Computed values

Interstitial Ag in β-Ga2O3 (C2/m) was studied in DD-RSH-CAM (remark: further charges may be stable), where its zero-phonon line for electron capture in charge state +2 equals 3.90 eV, its reorganization energy for electron capture by the q = +2 defect equals 0.98 eV, its emission peak energy for radiative electron capture in charge state +2 equals 2.93 eV and its emission bandwidth at 300 K for electron capture by a center of charge +2 equals 0.66 eV.